Calculated properties

CaMgIn2Al in I-4m2 by MACE-MPA-0 (machine-learned potential) → shear modulus (Hill average) 15.44 GPa, Young's modulus (Hill average) 41.25 GPa, elastic constant C11 54.10 GPa, elastic constant C12 37.98 GPa, elastic constant C13 30.73 GPa, elastic constant C33 69.32 GPa
Pd7Cu in Fm-3m by SevenNet-0 (machine-learned potential) → formation energy 0.0 eV/atom
TlAu2Sb in P4/mmm by DFT (r2SCAN) → density of states within about 0.2 eV of the Fermi level 0.418 states/eV per atom, mean Fermi velocity 9.976 10⁵ m/s
ZnAl4As4Se in R3m by DFT (PBEsol) → formation energy -0.5 eV/atom
Fe2TeS6 in P42/mnm, pressurized to 10 GPa by DFT (r2SCAN) → magnetic moment 0.4 μB/atom
VNiPd in Pmmn by DFT (r2SCAN) → formation energy -0.2 eV/atom
PuRu2 in P63/mmc by DFT (LDA) → formation energy -0.2 eV/atom
Zr3Ni in Pm-3n by EAM (force field) → bulk modulus 104 GPa